First-principles data

trigonal CaSn$_{2}$S$_{3}$ (P-3m1, trigonal), external pressure of 1.5 GPa
functional: GGA-PBEsol
photon energy at which the absorption coefficient reaches 10 μm⁻¹: 1.744 eV
reflectance R at λ = 589 nm: 42.07 %
refractive index at 589 nm: 4.521
extinction coefficient k at 589 nm: 0.857
refractive index at 193 nm: 1.082
extinction coefficient k at 193 nm: 1.979

monoclinic YLuH$_{2}$O$_{2}$S$_{2}$ (Pm, monoclinic), +2.4% (001) biaxial strain
functional: HSE06
photon energy at which the absorption coefficient reaches 10 μm⁻¹: 4.726 eV
reflectance R at λ = 589 nm: 13.63 %
refractive index at 589 nm: 2.171
extinction coefficient k at 589 nm: 0.000
extinction coefficient k at 193 nm: 1.565

tetragonal Pb$_{3}$Zn$_{2}$S$_{5}$ (I-4m2, tetragonal)
functional: r²SCAN
photon energy at which the absorption coefficient reaches 10 μm⁻¹: 2.191 eV
reflectance R at λ = 589 nm: 29.79 %
refractive index at 589 nm: 3.359
extinction coefficient k at 589 nm: 0.370
refractive index at 193 nm: 1.413
extinction coefficient k at 193 nm: 1.870

trigonal BaAgAlF$_{6}$ (P312, trigonal), external pressure of 1.5 GPa
functional: HSEsol
photon energy at which the absorption coefficient reaches 10 μm⁻¹: 8.228 eV
reflectance R at λ = 589 nm: 3.319 %
refractive index at 589 nm: 1.446
extinction coefficient k at 589 nm: 0.000
refractive index at 193 nm: 1.551
extinction coefficient k at 193 nm: 0.017

Sr2ZrO2Se2 (I4/mmm)
functional: CAM-B3LYP
photon energy at which the absorption coefficient reaches 10 μm⁻¹: 5.745 eV
reflectance R at λ = 589 nm: 12.05 %
refractive index at 589 nm: 2.063
extinction coefficient k at 589 nm: 0.000
refractive index at 193 nm: 2.708
extinction coefficient k at 193 nm: 0.392

K3Cd2F7 (I4/mmm), on the lattice of K3Zn2F7
functional: r²SCAN
photon energy at which the absorption coefficient reaches 10 μm⁻¹: 6.810 eV
reflectance R at λ = 589 nm: 3.886 %
refractive index at 589 nm: 1.491
extinction coefficient k at 589 nm: 0.000
refractive index at 193 nm: 1.720
extinction coefficient k at 193 nm: 0.048

Sn4SO7 (R3)
functional: revTPSS
photon energy at which the absorption coefficient reaches 10 μm⁻¹: 2.899 eV
reflectance R at λ = 589 nm: 19.74 %
refractive index at 589 nm: 2.562
extinction coefficient k at 589 nm: 0.285
refractive index at 193 nm: 2.413
extinction coefficient k at 193 nm: 0.976

orthorhombic BNH$_{5}$Cl (Cmc2$_{1}$, orthorhombic)
functional: r2SCAN+rVV10
photon energy at which the absorption coefficient reaches 10 μm⁻¹: 7.114 eV
reflectance R at λ = 589 nm: 6.255 %
refractive index at 589 nm: 1.667
extinction coefficient k at 589 nm: 0.000
refractive index at 193 nm: 1.985
extinction coefficient k at 193 nm: 0.008